With MACE-MPA-0 (machine-learned potential), we obtain for In₃GaBi₄S₄ (P1, no. 1) (remark: doubtful: it includes the strain energy of another functional's geometry) an InBiS–GaBiS mixing energy (C2/m endmembers as reference) of 0.949 meV/atom.